HSE06+D3(BJ)//r2SCAN+rVV10 run on Pd_6 on fully CH₃-terminated Si(111) (one CH₃ on each top Si atom), lowest total energy among the structures sampled, no cluster-surface reaction (remark: the same calculation in r2SCAN+rVV10 missed its lab check; may include a change of the surface itself; an atom lies within the surface; includes a change of depth between the clusters; rests on an intact structure that is metastable against reacting with the surface) finished: splitting energy into 4-atom + 2-atom adsorbed clusters = -8.60 eV
RPBE run on adsorbed Ag 6-mer on O-modified Mo(110) (2×1 adlayer, θ = 1/2, threefold-coordinated sites), lowest total energy among the structures sampled, no cluster-surface reaction (remark: the same calculation in r2SCAN+rVV10 missed its lab check; a larger cell may hold a lower, longer shape; rests on an intact structure that is metastable against reacting with the surface) finished: splitting energy into 4-atom + 2-atom adsorbed clusters = -0.13 eV
r2SCAN+rVV10 run on Rh_n (n = 6) on an α-cristobalite SiO₂(101) slab carrying 4.9 surface NH₂ groups/nm², lowest total energy among the structures sampled, no cluster-surface reaction (remark: this method missed its lab check; may include a change of the surface itself; includes a change of depth between the clusters; rests on an intact structure that is metastable against reacting with the surface; the surface is metastable, as it has a lower form) finished: splitting energy into 4-atom + 2-atom adsorbed clusters = 2.28 eV
r2SCAN+rVV10 run on 6-atom Zn cluster on TiN(111) terminated by a complete NH layer at the positions of the next N layer, lowest total energy among the structures sampled, no cluster-surface reaction (remark: this method missed its lab check; includes a change of depth between the clusters; an idealized termination) finished: splitting energy into 4-atom + 2-atom adsorbed clusters = 0.89 eV, splitting energy into 3-atom + 3-atom adsorbed clusters = 1.37 eV